Simulation summary

At the r2SCAN meta-GGA level, Zr$_{32}$N$_{43}$ (space group P$\bar{1}$, triclinic) shows a shear modulus μ of 104 GPa and a Young's modulus of 262 GPa.

At the r2SCAN meta-GGA level, RhPd$_{2}$As$_{6}$ (space group Pbca, orthorhombic) shows a shear modulus μ of 50 GPa and a Young's modulus of 133 GPa.

According to r2SCAN meta-GGA, K$_{2}$Ba$_{2}$ZrTiTa$_{2}$O$_{12}$ (space group R$\bar{3}$m, rhombohedral) has a shear modulus μ of 112 GPa and a Young's modulus of 278 GPa.

According to r2SCAN+rVV10, Y$_{6}$Zr$_{3}$N$_{8}$F$_{2}$ (space group P$\bar{1}$, triclinic) has a shear modulus μ of 73 GPa and a Young's modulus of 190 GPa.

According to r2SCAN+U, LaBiNiGeO$_{6}$ (space group R3, rhombohedral) has a shear modulus μ of 76 GPa and a Young's modulus of 196 GPa.

At the r2SCAN+rVV10 level, BiPtTe (space group P2$_{1}$3, cubic) shows a shear modulus μ of 39 GPa and a Young's modulus of 103 GPa.

According to r2SCAN+rVV10, CsMgSiTe$_{3}$ (space group P2$_{1}$/c, monoclinic) has a shear modulus μ of 10 GPa and a Young's modulus of 25 GPa.

At the r2SCAN meta-GGA level, Zr$_{3}$In (space group Pm$\bar{3}$m, cubic) shows a shear modulus μ of 55.3 GPa and a Young's modulus of 140 GPa.